Computed values

HfPdAs in P-62m, (10-10) surface, 11.5 Å film
functional: r2SCAN
work function: 3.93 eV

rhombohedral Ag$_6$Mg$_8$Sn(0001) surface in R-3, 11.2-Å-thick slab
functional: PBEsol
work function: 3.37 eV

tetragonal GaSiZr$_4$(101) surface in P4/mcc, 4.1-Å-thick slab
functional: HSE06
work function: 3.61 eV

LaIrIn2 in Cmcm, (001) surface, 8.1 Å film
functional: rev-vdW-DF2
work function: 3.93 eV

tetragonal CaCu$_4$Zn$_2$(101) surface in I4/mmm, 3.9-Å-thick slab
functional: SOGGA
remark: doubtful
work function: 4.29 eV

triclinic Pd$_{13}$Si$_2$(100) surface in P-1, 9.7-Å-thick slab
functional: vdW-DF2
work function: 5.17 eV

In$_2$MgSc$_3$, (10-10) surface slab, film thickness ~9 Å, {211}-oriented with respect to the parent cubic axes
functional: HSEsol
work function: 3.71 eV

orthorhombic SrZn$_3$(100) surface in Pmmn, 4.3-Å-thick slab
functional: HSE06
work function: 3.10 eV